When a nearest-neighbor N_O–N_O pair in α-quartz GeO2 in P3121 (defect charge +1, C1 point symmetry) is calculated with RPBE at r2SCAN's lattice, the bond length N-N (at the defect) is 1.366 Å.